trigonal Li$_{2}$TiF$_{6}$ (space group P$\bar{3}$1m) by DD-RSH-CAM → calculated E$_{g}$ 11.00 eV
tetragonal Sn$_{2}$PbSi$_{5}$ (space group P$\bar{4}$2m), -1.5% uniaxial strain along [001] by HSE06 → calculated E$_{g}$ 0.40 eV
monoclinic Pd$_{5}$Zn (space group C2/m) by r2SCAN → calculated E$_{g}$ 0.00 eV
hexagonal PdAgC$_{2}$ (space group P6$_{3}$/mmc) by r2SCAN+rVV10 → calculated E$_{g}$ 0.00 eV
triclinic SiAsS (space group P$\bar{1}$), +1.2% uniaxial strain along [100] by DD-r2SCANH → calculated E$_{g}$ 2.27 eV
rhombohedral BTe (space group R$\bar{3}$m) by mTASK → calculated E$_{g}$ 2.24 eV
3R-WS2 (space group R3m), +2.4% uniaxial strain along [1-100], other dimensions held by GFN1-xTB (tight binding) (remark: doubtful: it relaxed to a cell whose proportions differ from the given one's by over 8%) → calculated E$_{g}$ 1.55 eV; vs experiment: unstrained WS2 (3R, R3m): optical gap = 2.07 eV
Cd3Nb2O8 (space group C2/m) by r2SCAN+D3(BJ)-ATM → calculated E$_{g}$ 3.57 eV
In2GaAlP4 (space group Cm), -1.2% biaxial strain in the (100) plane by LMBJ → calculated E$_{g}$ 1.97 eV; vs experiment: unstrained Al0.25Ga0.25In0.5P (alloy, F-43m): band gap = 2.25 eV (disordered alloy, at direct-indirect crossover composition)
orthorhombic Pt$_{5}$Al$_{3}$ (space group Cmmm) by LDA → calculated E$_{g}$ 0.00 eV
trigonal AgSnGaF$_{6}$ (space group P3), -1.5% biaxial strain in the (0001) plane by r2SCAN → calculated E$_{g}$ 4.03 eV
monoclinic MgCu$_{2}$SiSeTe$_{3}$ (space group Cm), on the lattice of MgCu2SiSTe3 by PBEsol → calculated E$_{g}$ 0.82 eV